formula	symmetry	system	method	remark	result
scheelite-type LuVO<sub>4</sub>	No. 88	+3% axial strain in the [110] direction	r2SCAN meta-GGA	doubtful: two programs disagree under PBEsol	Im(ñ) at 193 nm 1.269
KBa<sub>2</sub>O<sub>6</sub>Br	No. 148	-	DFT (PBEsol)	-	Im(ñ) at 193 nm 0.529; static refractive index n(0) averaged over directions 1.976
Pb<sub>2</sub>AlTaO<sub>6</sub>	No. 123	-	DFT (PBEsol)	-	Im(ñ) at 193 nm 2.107
double perovskite Sr<sub>2</sub>AlTaO<sub>6</sub>	No. 225	+2% axial strain in the [110] direction	DFT (PBEsol)	doubtful: two programs disagree under PBEsol	Im(ñ) at 193 nm 0.578
AlWN<sub>3</sub>	No. 26	-	DFT (PBEsol)	-	Im(ñ) at 193 nm 1.556
Mg<sub>2</sub>Hg<sub>2</sub>S<sub>3</sub>Se	No. 160	-	DFT (PBEsol)	-	Im(ñ) at 193 nm 1.694
SnO<sub>2</sub>	No. 40	-	DFT (PBEsol)	doubtful: two programs disagree under PBEsol	Im(ñ) at 193 nm 0.377
KFeF<sub>6</sub>	No. 148	-	DFT (PBEsol)	-	Im(ñ) at 193 nm 1.592
Mg<sub>2</sub>Zn<sub>2</sub>SeTe<sub>3</sub>	No. 115	-	DFT (PBEsol)	-	Im(ñ) at 193 nm 2.296
Cs2KRhCl6	Fm-3m	-	DFT (PBEsol)	-	Im(ñ) at 193 nm 0.337
CoTi<sub>3</sub>Cu<sub>4</sub>	No. 99	-	r2SCAN meta-GGA	doubtful: two programs disagree under PBEsol	Im(ñ) at 193 nm 1.937
TlNbF<sub>8</sub>	No. 38	-	r2SCAN meta-GGA	doubtful: two programs disagree under PBEsol	Im(ñ) at 193 nm 0.747
AuBSe2	I-42d	-	DFT (PBEsol)	-	Im(ñ) at 193 nm 1.903
CuSiAsS	No. 160	-	DFT (PBEsol)	-	Im(ñ) at 193 nm 2.271
FrLiHgTe<sub>2</sub>	No. 119	-	DFT (PBEsol)	-	Im(ñ) at 193 nm 1.923
Mg4SSe2Te	Ama2	-	N12	-	Im(ñ) at 193 nm 1.911; static refractive index n(0) averaged over directions 2.177
TaRu	No. 123	under biaxial strain of +1% in the (100) plane	DFT (PBEsol)	doubtful: two programs disagree under PBEsol	Im(ñ) at 193 nm 2.890
barite-type BaCrO<sub>4</sub>	-	-	DFT (PBEsol)	doubtful: two programs disagree under PBEsol	Im(ñ) at 193 nm 1.615
Al<sub>3</sub>AsS<sub>3</sub>	No. 8	-	DFT (PBEsol)	-	Im(ñ) at 193 nm 2.209
Ca<sub>3</sub>Mg<sub>2</sub>Li<sub>2</sub>P<sub>4</sub>	No. 164	-	DFT (PBEsol)	-	Im(ñ) at 193 nm 2.324
Hf2ZrSiO8	P-42m	-	DFT (PBEsol)	doubtful: two programs disagree under PBEsol	Im(ñ) at 193 nm 0.791
CaPbMo<sub>2</sub>O<sub>8</sub>	No. 82	-	BEEF-vdW	-	Im(ñ) at 193 nm 1.140
NaHSe	No. 12	-	HSE06+D3(BJ)	doubtful	Im(ñ) at 193 nm 1.024
Au	Fm-3m	-0.75% biaxial strain in the (111) plane	r2SCAN meta-GGA	-	Im(ñ) at 193 nm 1.291